Calculated properties

We ran mTASK on MgScHfFe(110) in P4mm (6.5 Å film) and found that its WF is 3.38 eV.

When FrK2H3(11-20) in P-3m1 (8.3 Å film) is calculated with HSE06 hybrid DFT, the surface energy σ is 0.22 J m⁻².